## LiY3MgAs4 (space group R3m, rhombohedral), temperature: 300
r2SCAN+rVV10 results
κL along the highest-κ direction at 300 K (r2SCAN, BTE): 12.17 W/m·K
direction-averaged phonon thermal conductivity of the isotopically pure crystal at 300 K from the Boltzmann transport equation with r2SCAN: 11.10 W/m·K
Γ_4ph/Γ_total of heat-carrying phonons at 300 K (r2SCAN, BTE): 9.3 %
Λ at κ_cum/κL = 0.5 (r2SCAN phonon BTE, 300 K): 38.9 nm
lattice thermal conductivity along the a axis at 300 K from the Boltzmann transport equation with r2SCAN: 12.17 W/m·K
r2SCAN lattice thermal conductivity κL in the b direction at 300 K from the phonon Boltzmann equation: 12.17 W/m·K